- surface dissociation step CH3CCCCH3* + * → CH3CCCCH2* + H* on Co/Si-terminated CoSi2(110): harmonic transition-state theory on RPBE//rev-vdW-DF2 log10 k_fwd (s⁻¹) at 200 °C 3.1, log10 k_fwd (s⁻¹) at 300 °C 4.6, log10 k_fwd (s⁻¹) at 400 °C 5.7, log₁₀(k_−1/s⁻¹), reverse step, per site with θ = 1 for each reacting adsorbate, T = 300 °C 7.3
- 4H-SiC (P63mc) with P on 2.78% of the Si sites (1.3×10²¹ cm⁻³), periodic array of neutral dopants, site beside 4 C (quasi-cubic), at the undoped r2SCAN lattice, site symmetry 3m, no spin-orbit coupling: TASK on r2SCAN geometries (remark: the same calculation in HSE06 missed its lab check; another form is close in energy, and other methods may prefer it) calculated ΔEg on doping (host-like band edges) -0.046 eV
- AlN, layered hexagonal, buckling suppressed by constraint, cation-site dopants Mg (16.7%) and Ta (8.33%), Al36Mg8Ta4N48 SQS supercell, one configuration, coherent with wurtzite (0001) at +3% biaxial strain: r2SCAN+rVV10 N effective coordination number 4.2, mean bond distance of N to its bonded neighbours 1.933 Å
- bare RuAl(110) surface, surface Ru atom (bonded to 6 Al and 4 Ru, and to 2 C and Co of the adsorbate; 0.1 Å above the adsorbate-free surface's top heavy atom) beside reacted dicobalt hexacarbonyl tert-butylacetylene (split into C10H9Co2O4 (on Al and Ru), 2 × CO (on Ru) and H (on Ru)), θ = 1.00 nm⁻²: PBEsol ΔSCF on r2SCAN+rVV10 geometries (remark: its lab check passed, but had no case like this; other products may be lower) ΔEB(Ru 3d5/2) relative to the substrate line 0.67 eV
- tetragonal SrTiO3 (space group I4/mcm), vacancy of Sr, charge -1, spin 1/2, about C1 symmetry, nucleus: O with 2 Ti at 1.89 to 2.06 Å and 2 Sr at 2.64 to 2.74 Å, 2.71 Å from the atom with the most spin, mean of 2 alike: r2SCAN on HSE06 geometries (remark: this charge is never the stable one; some of the distortion may be the host's own; in a test radical the isotropic part was over 25% off the all-electron value) ¹⁷O Fermi contact term -8.58 MHz, electron–nuclear dipolar coupling constant T for ¹⁷O (A∥ = A_iso + 2T) -8.89 MHz
- β-gallium sesquioxide (space group C2/m), H in an interstitial position complexed with N at the O position, most stable geometry for each charge state: r²SCAN (remark: the pair may not be bound; not checked against measurements) (0/+2) thermodynamic transition level above the valence band edge 0.25 eV, pressure coefficient of the (+2/0) transition level relative to the valence band maximum -9 meV/GPa, d[EC − ε(+2/0)]/dP 54 meV/GPa
- the gas-phase ion-pair formation e⁻ + C2H5Cl → C2H5⁺ + Cl⁻ + e⁻, parent molecule: chloroethane: CCSD(T)//ωB97X-D3(BJ) (remark: not checked against measurements) thermochemical threshold at 0 K 8.12 eV
- LaMo6S8 (space group R-3), r2SCAN structure: HSE06 + Boltzmann transport with a constant mean free path (remark: the same calculation in r2SCAN missed its lab check; so anisotropic that a polycrystal's value can lie far from the mean) apparent carrier conc. n_Hall at 295 K (from magnitude of avg. RH) 0.396 ×10²² cm⁻³, Hall mobility per nanometre of carrier mean free path (T = 295 K) 3.21 cm²/(V s)
- α-quartz silicon(IV) oxide, O-site vacancy, q = 0: r²SCAN (remark: the vacancy's electrons may be shared out unevenly) Bader effective charge of an individual Si atom at a distance of 4.0 Å from the defect center 3.23 e, Bader effective charge of an individual O atom at a distance of 5.2 Å from the defect center -1.62 e
- amorphous 4:1:1 indium-gallium-zinc oxide, Ga atom (bonded to 4 O; 3.75 Å from the defect) at an O vacancy (charge +2; the missing O was bonded to 4 In; nearest metals In at 2.3 Å, In at 2.3 Å, In at 2.5 Å, In at 2.6 Å and Ga at 3.7 Å): HSE06 on r2SCAN geometries (remark: such values missed their lab check; a learned potential made the glass) C_Q(⁷¹Ga) 16.8 MHz
- gallium zinc oxide (amorphous, 1 Ga per 5 Zn), Zn atom (with a share of the trapped electrons; neighbours O at 1.91, 2.05 and 2.37 Å; nearest metal Zn at 2.50 Å; 2.4 Å from the defect) at interstitial H (charge -1; as a hydroxyl; nearest metals Zn at 2.3 Å, Zn at 2.4 Å, Ga at 2.5 Å, Zn at 2.5 Å and Zn at 2.6 Å): LAK on r2SCAN geometries (remark: such values missed their lab check; a learned potential made the glass; it may ionize in a larger cell; metals trap two of the electrons, and in HSE06 such forms are almost never as stable as charge +1; includes a lasting rearrangement of the glass; the sign means little, as η is near 1) nuclear quadrupole coupling constant C_Q of ⁶⁷Zn -32.1 MHz, asymmetry ηQ of the quadrupole coupling tensor 0.90
- thermal ALD of Mo on Mo(110) from MoOCl3, then HCHO, doses: 10 Pa for 2 s then 100 Pa for 10 s, with 5 s purges: a mean-field microkinetic model on r2SCAN+rVV10//rev-vdW-DF2 (worse than guessing on published processes) (remark: this model missed its lab check; saturation is unsure, as dense layers rebuild the surface; no growth of Mo, with solid C favoured; that may be false, as this functional puts deposition too far uphill) net Mo atom uptake per ALD cycle at 100 °C 0.00 atoms/nm²
- bare WC(0001), ending in W, etch step HF(g) → F (on 1 W) + H (on 3 W) (HF breaking its H-F bond), surface unit cell of 0.88 nm²: RPBE//r2SCAN+rVV10 (remark: not checked against measurements) intrinsic activation energy (relative to the adsorbed reactant) 0.12 eV, TS energy relative to separated reactants 0.07 eV, energy barrier for the back reaction 1.52 eV
- 4H-SiC (space group P63mc), As on Si's site next to interstitial H, in its lowest form at each charge: DD-r2SCAN (remark: the pair may not be bound; not checked against measurements) minimum eigenvalue of the elastic dipole tensor P(q = +2), electron chemical potential at the VBM (positive for a defect that expands the host) 0.9 eV, middle principal elastic dipole moment at charge +2, Fermi level at VBM (sign convention: positive expands the crystal) 5.7 eV, elastic dipole tensor, max. principal value (q = +2, EF at VBM, > 0 for expansion) 11.8 eV
- gas-phase conversion of MoO2Br2 to MoO2(SiH3)Br via silylation by Si2H6 with release of SiH3Br: PBE0-D3(BJ)//ωB97X-D3(BJ) (remark: not checked against measurements; DFT didn't confirm the whole path; part of the path wasn't followed, so the barrier may be higher) ΔH‡(298 K) from separated reactants on the singlet surface 115.3 kJ/mol
- solid Y(C8H17N2)3 (C8H17N2 has SMILES CC[N-]C(C)=NC(C)(C)C), hypothetical molecular crystal isostructural with its gadolinium counterpart, space group P21/c, 4 formula units per primitive cell: rev-vdW-DF2 mass per unit volume 1.224 g cm⁻³, unit-cell length along the unique axis 19.324 Å
- gas-phase reaction ZrCp2(OiPr)2 → ZrCp2(OiPr) + OiPr: a collision-limit estimate on ωB97M-V//PBE0-D3(BJ) (remark: not checked against measurements) upper-bound log10 k(p→∞) at 200 °C, with k in s⁻¹ -23.5, upper-bound log10 k(p→∞) at 300 °C, with k in s⁻¹ -15.8, upper-bound log10 k(p→∞) at 400 °C, with k in s⁻¹ -10.3
- gaseous Nb(SiH3)Cl4, name: tetrachloro(silyl)niobium: ωB97M-V//ωB97X-D3(BJ) (remark: not checked against measurements) vertical ionization potential 9.50 eV, adiabatic ionization energy (rearranged cation) 7.38 eV, electron affinity (vertical) 2.46 eV, electron affinity (adiabatic) 2.95 eV, first VDE of the corresponding monoanion 3.37 eV
- indium zinc oxide (amorphous, 1 In per 3 Zn), In atom (bonded to 6 O at 2.09 to 2.58 Å), defect-free, melt-quenched sample 1: r²SCAN (remark: such values missed their lab check, which had only other elements; a learned potential made the glass) ¹¹⁵In NQCC (C_Q) 265 MHz, asymmetry ηQ of the quadrupole coupling tensor 0.08
- gaseous Mo(CO)4(SMe2), name: tetracarbonyl(dimethyl sulfide)molybdenum: r2SCAN-D4//ωB97X-D3(BJ) (remark: not checked against measurements) vertical ionization potential 7.66 eV, adiabatic ionization potential 7.43 eV, electron affinity (vertical) 1.18 eV, electron affinity (adiabatic) 1.43 eV, first VDE of the corresponding monoanion 1.61 eV
- CH2CHCH* on Si-terminated t-MoSi2(112): r2SCAN+rVV10//rev-vdW-DF2 (remark: the same calculation in rev-vdW-DF2 missed its lab check) formation energy ΔEf with respect to gaseous CH4 and H2 2.55 eV
- a-InGaZnO4 obtained at a quenching rate of 3 K ps⁻¹, O atom (bonded to 1 In and 3 Zn; 3.53 Å from the defect) at an O vacancy (charge +2; the missing O was bonded to 2 In, 1 Ga and 1 Zn; nearest metals In at 2.0 Å, Zn at 2.1 Å, Ga at 2.3 Å, In at 2.8 Å and In at 2.8 Å): LAK on r2SCAN geometries (remark: such values missed their lab check; a learned potential made the glass; includes a lasting rearrangement of the glass) NQCC C_Q for ¹⁷O -2.56 MHz
- indium zinc oxide (amorphous, 1 In per 5 Zn), Zn atom (neighbours O at 1.88, 1.88 and 1.94 Å; nearest metal Zn at 2.78 Å; 2.52 Å from the defect) at an O vacancy (charge +2; the missing O was bonded to 4 Zn; nearest metals Zn at 2.1 Å, Zn at 2.5 Å, Zn at 2.6 Å, Zn at 2.7 Å and Zn at 3.7 Å): r2SCAN ΔSCF (remark: not checked against measurements; a learned potential made the glass; includes a lasting rearrangement of the glass; without the cell's charged background, about 0.2 eV higher per unit of positive charge) Zn 2p core-level shift (CLS) from the mean Zn binding energy in the pristine film 0.89 eV
- CH3F adsorbed on Si-terminated PtSi(011) (axes b < a < c): rev-vdW-DF2 vibrational zero-point energy change accompanying adsorption 0.02 eV, net adsorbate charge (Bader partitioning of the electron density) -0.04 e, work function change upon adsorption at one adsorbate per 1.58 nm² -0.08 eV, maximum harmonic vibrational wavenumber of the adsorbate 3030 cm-1